B2GP-PLYP-D3(BJ)//ωB97X-D3(BJ) gives the gas-phase dissociative electron attachment e⁻ + SnHI2 → SnI2⁻ + H (remark: not checked against measurements) a thermochemical threshold at 0 K of -0.78 eV.
RPBE//rev-vdW-DF2 predicts that the MoI2 adsorbate on Mo(111) (remark: the same calculation in rev-vdW-DF2 missed its lab check) has a formation energy referenced to solid Mo and gas-phase HI and H2 of -3.99 eV.
PBEsol on HSE06 geometries gives a Fe interstitial defect complexed with substitutional B in diamond cubic Si (charge 0, spin 3/2, about C3v symmetry, nucleus: Si with 4 Si at 2.35 to 2.36 Å, 4.54 Å from the atom with the most spin, mean of 3 alike) an atomic spin population (Voronoi partitioning) of 0.006 electrons.
transition-state theory on r2SCAN+rVV10 gives the reaction Si-C + HF → Si-F + H-C of one molecule with one Si-C bond in Si40C44H60 model of a-SiC:H at 42 at% H (for one 1.9 Å bond chosen for a low-energy transition state, attacked Si bonded to 4 C, leaving C bonded to 4 Si at 86°, 121° and 122° to that bond) (remark: not checked against measurements; the glass is a bond-switching model; no tunnelling or back reaction) a pre-exponential factor including the ZPE term at 25 °C (log10 of the value in s⁻¹) of 13.5, a log10 rate coefficient (s⁻¹, molecule already at the bond, 400 °C) of 5.7, a base-10 logarithm of the per-bond reaction rate in s⁻¹ under equilibrium with the gas phase (p = 1 bar, T = 400 °C) of 1.9, a pre-exponential factor including the ZPE term at 400 °C (log10 of the value in s⁻¹) of 12.8, a log10 rate coefficient (s⁻¹, molecule already at the bond, 900 °C) of 8.5 and a base-10 logarithm of the per-bond reaction rate in s⁻¹ under equilibrium with the gas phase (p = 1 bar, T = 900 °C) of 3.5.
r2SCAN gives the Se vacancy in 2H-WSe2 (2H phase, at the experimental lattice parameters, q = 0) (remark: the vacancy's electrons may be shared out unevenly) a W Bader charge (mean of 3 atoms, 2.5 Å from defect centre) of 0.92 e, a Se Bader charge (mean of 6 atoms, 3.2 Å from defect centre) of -0.56 e, a Bader atomic charge at a single Se site (distance to defect centre: 3.5 Å) of -0.53 e, a Se Bader charge (mean of 3 atoms, 3.7 Å from defect centre) of -0.54 e, a W Bader charge (mean of 3 atoms, 4.1 Å from defect centre) of 1.08 e and a Se Bader charge (mean of 6 atoms, 4.7 Å from defect centre) of -0.52 e.
PBE0-D3(BJ)//ωB97X-D3(BJ) gives the reaction WCl5(NCO)(g) → WCl5(g) + NCO(g) (remark: not checked against measurements) a D_0 of 2.70 eV.
r2SCAN+rVV10 predicts that Hf0.5Zr0.5O2 (T phase, P42/nmc symmetry) (on a (111) polar-phase template at -1% epitaxial strain, in its own energetically favored orientation, one Hf16Zr16O64 quasirandom configuration) has a mean Hf charge state from Bader partitioning, positive for electron loss of 2.74 e, a mean Zr charge state from Bader partitioning, positive for electron loss of 2.70 e and a mean O charge state from Bader partitioning, positive for electron loss of -1.36 e.
ωB97X-D3(BJ) gives gaseous SnH(OH)3⁺ (doublet, cation of: hydridotrihydroxotin) a max. bond angle O-Sn-O of 106 degrees.
PBEsol ΔSCF on r2SCAN+rVV10 geometries predicts that an Al atom (bonded to O and 2 C, and to O of the surface) of intact adsorbed AlMe2(OiPr) on (2×2)-O_fcc/Ir(111) at θ_O = 0.25 (adsorbed at a surface density of 0.98 × 10¹⁴ per cm²) (remark: its lab check passed, but had no case like this; its calibration, in a metal, may not carry over; at best metastable, as a reacted form is lower) has a binding energy of the Al 2p3/2 photoemission line (zero at the Fermi level, calibrated using one measured line) of 72.31 eV.
scalar-relativistic r2SCAN gives the isolated neutral H–Ta diatomic system (lowest electronic state found, classical scattering, repulsive part of the potential, Ta projectile on a stationary H target, lab-frame energy) (remark: not checked against measurements) a nuclear stopping power per unit atomic number density at 18051 eV of 235 eV Å², a nuclear stopping power per unit atomic number density at 54154 eV of 343 eV Å², a nuclear stopping power per unit atomic number density at 180512 eV of 444 eV Å² and a nuclear stopping power per unit atomic number density at 541535 eV of 493 eV Å².
r2SCAN+rVV10 gives the reaction [C5H9O2]* + HfCl4 → Cl* + [C5H9O2]HfCl3* at a full inhibitor layer of pivalic acid (bound by tBuCOOH → C5H9O2* + ½ H2; 3.8 per nm²), less one molecule per cell, on bare Ru(0001) surface (cell footprint 1.57 nm²) (remark: not checked against measurements; other bonds change too) a reaction energy with the products still adsorbed, referenced to the separated reactants of -2.76 eV.
r2SCAN on HSE06 geometries predicts that the Ga vacancy complexed with N substituting for O in beta-Ga2O3 (space group C2/m) (charge -1, spin 1/2, on the Ga site with 4 O at a mean 1.84 Å and the O site with 3 Ga at a mean 1.87 Å, about C1 symmetry, nucleus: Ga with 5 O at 1.92 to 2.01 Å and 1 N at 2.12 Å, part of the defect, 2.12 Å from the atom with the most spin) (remark: this charge is never the stable one) has a ⁶⁹Ga quadrupole coupling constant of -20.7 MHz and an atomic spin population (Voronoi partitioning) of -0.004 electrons.
ωB97M-V//ωB97X-D3(BJ) gives the gas-phase dissociation GaEt2Cl⁺ → GaEt2 + Cl⁺ (remark: not checked against measurements) a dissociation energy at 0 K of 8.98 eV.
ωB97M-V without VV10//ωB97X-D3(BJ) gives gaseous Al(CF3)Cl (name: chloro(trifluoromethyl)aluminium) (remark: not checked against measurements) an isotropic static electronic polarizability of 9.39 Å3.
LDA predicts that layered hexagonal (held flat) Al0.67Sc0.33N with Be on 18.8% of the cation sites and compensating vacancies on 6.25% of the N sites (stress-free, one quasi-random Al23Sc16Be9N45 cell) (remark: not checked against measurements) has a cell parameter a of 3.381 angstrom and a c-axis lattice parameter of 4.190 angstrom.
transition-state theory on rev-vdW-DF2//r2SCAN+rVV10 gives the reaction OH* + BuSH → SBu* + H2O (BuSH = butanethiol) on wurtzite-phase ZnO(0001) hydroxylated to a coverage of 5.6 bridge-bonded OH per nm² (1.08 nm² slab cell, gas phase at 10 Pa) (remark: this method missed its lab check on sticking probabilities; an upper limit; includes a rearrangement of the surface; no saddle was found; the polar slab has an unscreened field; with estimated vibrations) a log10 of the site-normalised net rate (s⁻¹) at 150 °C, parallel reactions not considered of 4.4, a log10 of the site-normalised net rate (s⁻¹) at 250 °C, parallel reactions not considered of 4.4, a log10 of the site-normalised net rate (s⁻¹) at 350 °C, parallel reactions not considered of 4.3 and a log10 of the site-normalised net rate (s⁻¹) at 450 °C, parallel reactions not considered of 4.3.
ωB97X-D3(BJ) predicts that gaseous InMe2(nPr) (name: dimethyl(propyl)indium) has a distance from central In to ligand C of 2.159 angstrom, a min ∠C-In-C of 119 degrees and a max. bond angle C-In-C of 122 degrees.
rev-vdW-DF2 gives Ru in place of one N atom 2.1 Å below the TiN(100) surface (Ru does not stay on-site when relaxed) a Ru height above the topmost atoms of the clean surface of -1.14 angstrom, a distance of Ru from the ideal lattice position of 1.06 angstrom, a minimum Ru–Ti interatomic distance of 2.19 angstrom, a minimum Ru–N interatomic distance of 2.26 angstrom, a Bader effective charge of Ru of -0.86 e and a maximum atomic displacement d_max in the host of 1.16 angstrom.
ωB97M-V/SMD//B3LYP-D4 with 12 explicit outer waters and a learned potential's vibrations gives the aqueous conversion of [Cu(C2H7NO)(H2O)]⁺ (linear, singlet, ligand bound by 1 amine N, protonated at alcohol O) to [Cu(C2H7NO)(H2O)]⁺ (T-shaped, singlet, ligand bound by 1 alcohol OH and 1 amine N, protonated at coordinated alcohol O) (ligand, in any protonation state: ethanolamine) (remark: not checked against measurements; unsure by about 10 kJ/mol) a Gibbs energy change under standard-state conditions at 25 °C of 10.0 kJ/mol.
r2SCAN with HSE06 band edges predicts that Mo substituting for Al in Al7ScN8 (space group Cm) (ordered alloy, Wyckoff position 2a, neighbors: 4 N, mean distance 1.91 Å, optimal growth conditions for incorporation on this site, element-referenced chemical potentials Mo: -0.07 eV, Al: -2.23 eV) (remark: the host itself is unstable; the chemical potentials are unsure; not checked against measurements) has a defect formation energy E^f for a mid-gap Fermi level of 1.81 eV.
HSE06 predicts that an As DB (backed by 2 Ga + 1 In) near the Al2O3/In0.5Ga0.5As(110) interface (In0.5Ga0.5As side of interface 2, the lower (110) face of In0.5Ga0.5As against Al2O3, 1.0 Å in) (remark: one site in one model; one charge is only metastable; this method failed its lab check on Si and SiC) has a vertical CTL from q = 0 to q = -1 with respect to the In0.5Ga0.5As VBM of 0.39 eV, a structural relaxation energy after vertical charging, q = 0 to q = -1 of 0.51 eV and a ΔQ = (Σ mi ΔR_i²)^½ between charge states 0 and -1 of 4.6 amu^½ Å.
r2SCAN predicts that Al (space group Fm-3m) (stretched along [221], otherwise unconstrained) has a deformation energy ΔE at 1% strain in tension of 0.6 meV atom⁻¹, a deformation energy ΔE at 2.5% strain in tension of 3.4 meV atom⁻¹, a deformation energy ΔE at 5% strain in tension of 12.7 meV atom⁻¹, a deformation energy ΔE at 7.5% strain in tension of 26.3 meV atom⁻¹, a deformation energy ΔE at 10% strain in tension of 42.6 meV atom⁻¹ and a deformation energy ΔE at 12.5% strain in tension of 59.6 meV atom⁻¹.
HSE06 predicts that an N dangling bond (backed by two Si) with O in place of the N near the interface of nitrided SiO2 on Si(001) (at a depth of 2.0 Å in amorphous SiO2 from interface 2) (remark: one site in one model; shallow levels aren't counted) has a thermodynamically stable charge state across the entire band gap of Si of 0.00 e.
r2SCAN+rVV10 predicts that the reaction [C3H4F3S]* + MoO2Cl2 → Cl* + [C3H4F3S]MoO2Cl at a full inhibitor layer of CF3C2H4SH (bound by CF3C2H4SH + NH2* → C3H4SF3* + NH3; 3.4 per nm²), less one molecule per cell, on amorphous Si3N4, surface groups: 4.3 NH2/nm² + 4.3 NH/nm² (cell footprint 1.16 nm²) (remark: an unconfirmed saddle; one patch of a glass that a learned potential made; the reference layer relaxed to a lower form; the slab has a lower form) has a reacting Mo–S bond distance at the saddle point of 2.60 angstrom, a reacting Cl–Si bond distance at the saddle point of 2.25 angstrom, a reacting Mo–Cl bond distance at the saddle point of 2.79 angstrom and a reacting S–Si bond distance at the saddle point of 2.82 angstrom.